Calculated properties

At the HSE06 on r2SCAN geometries level, an O atom (bonded to 2 In and 1 Ga at 1.84 to 2.13 Å) in InGaZnO4 (amorphous, quench rate = 3 K/ps) (quenched, defect-free, sample ID 7) (remark: such values missed their lab check; a learned potential made the glass) shows a C_Q(¹⁷O) of 5.41 MHz.

At the LAK on r2SCAN geometries level, an O atom (bonded to 4 In at 2.12 to 2.26 Å) in amorphous In-Ga-Zn oxide (In:Ga:Zn = 10:1:1) (defect-free, quenched sample 4) (remark: such values missed their lab check; a learned potential made the glass) shows a C_Q(¹⁷O) of 1.36 MHz.

According to LAK on r2SCAN geometries, an O atom (bonded to 3 In and 1 Zn at 2.01 to 2.21 Å) in amorphous In-Ga-Zn oxide (In:Ga:Zn = 2:1:1) (defect-free, quenched sample 7) (remark: such values missed their lab check; a learned potential made the glass) has a C_Q(¹⁷O) of -1.36 MHz.

At the HSE06 on r2SCAN geometries level, an O atom (bonded to 3 In and 1 Ga at 1.92 to 2.28 Å) in a-InGaO (In:Ga = 1:1) (quenched, defect-free, sample ID 1) (remark: such values missed their lab check; a learned potential made the glass) shows a C_Q(¹⁷O) of 4.16 MHz.

According to LAK on r2SCAN geometries, an O atom (of a hydroxyl; neighbours Zn at 2.01 Å (which has 4 O), In at 2.14 Å (6 O), In at 2.54 Å (6 O); H at 0.981 Å; 0.98 Å from the defect) at interstitial H (charge -1; as a hydroxyl; nearest metals Zn at 2.5 Å, In at 2.7 Å, Zn at 2.7 Å, In at 3.0 Å and Ga at 3.1 Å) in amorphous In-Ga-Zn oxide (In:Ga:Zn = 2:2:1) (remark: such values missed their lab check; a learned potential made the glass; metals trap two of the electrons, and in HSE06 such forms are almost never as stable as charge +1) has a C_Q(¹⁷O) of -5.99 MHz and an EFG asymmetry parameter η of 0.36.

According to HSE06 on r2SCAN geometries, an O atom (bonded to 2 In and 2 Zn at 1.96 to 2.18 Å) in amorphous In-Ga-Zn-O (In:Ga:Zn = 3:1:1) (quenched, defect-free, sample ID 4) (remark: such values missed their lab check; a learned potential made the glass) has a C_Q(¹⁷O) of 2.01 MHz.

According to r²SCAN, an O atom (bonded to 1 In, 2 Ga and 1 Zn at 1.91 to 2.28 Å) in amorphous In-Ga-Zn-O (In:Ga:Zn = 1:2:1) (quenched, defect-free, sample ID 1) (remark: such values missed their lab check; a learned potential made the glass) has a C_Q(¹⁷O) of 2.20 MHz and an EFG asymmetry parameter η of 0.66.

According to r²SCAN, an O atom (bonded to 3 Ga at 1.81 to 1.95 Å) in a-InGaO (In:Ga = 1:5) (quenched, defect-free, sample ID 2) (remark: such values missed their lab check; a learned potential made the glass) has a C_Q(¹⁷O) of 6.20 MHz and an EFG asymmetry parameter η of 0.15.

According to LAK on r2SCAN geometries, an O atom (bonded to 1 In and 3 Zn; 3.42 Å from the defect) at an O vacancy (charge +2; the missing O was bonded to 2 In and 2 Zn; nearest metals In at 2.2 Å, Zn at 2.5 Å, Zn at 2.5 Å, In at 2.7 Å and In at 3.2 Å) in amorphous In-Zn oxide (In:Zn = 1:3) (remark: such values missed their lab check; a learned potential made the glass) has a C_Q(¹⁷O) of 3.96 MHz.

According to LAK on r2SCAN geometries, an O atom (bonded to 2 Ga and 2 Zn at 1.85 to 2.08 Å) in a-GaZnO (Ga:Zn = 1:2) (quenched, defect-free, sample ID 1) (remark: such values missed their lab check; a learned potential made the glass) has a C_Q(¹⁷O) of -3.78 MHz.

At the r²SCAN level, an O atom (bonded to 3 Ga; 3.08 Å from the defect) at interstitial H (charge -1; as a hydroxyl; nearest metals Ga at 2.4 Å, Ga at 2.4 Å, Ga at 2.5 Å, Ga at 2.8 Å and Ga at 3.2 Å) in amorphous Ga2O3 (remark: such values missed their lab check; a learned potential made the glass; metals trap two of the electrons, and in HSE06 such forms are almost never as stable as charge +1; includes a lasting rearrangement of the glass) shows a C_Q(¹⁷O) of 4.93 MHz and an EFG asymmetry parameter η of 0.31.

According to r²SCAN, an O atom (bonded to 1 In and 2 Ga at 1.86 to 2.11 Å) in amorphous In-Ga-Zn-O (In:Ga:Zn = 3:1:2) (quenched, defect-free, sample ID 1) (remark: such values missed their lab check; a learned potential made the glass) has a C_Q(¹⁷O) of 5.40 MHz and an EFG asymmetry parameter η of 0.13.